Calculated properties

r2SCAN+U gives YTi2O5 (space group Pmn21) a volume of 13 Å³ per atom.

r2SCAN gives orthorhombic OSc₄Y (space group Cmcm, #63) a volume of 21 Å³ per atom.

r2SCANh gives orthorhombic FNbO₄Zr (space group P222₁, #17) a volume of 13 Å³ per atom.

HSE06 predicts that orthorhombic FeGaMgO₄ (space group Imma, #74) has a volume of 11 Å³ per atom.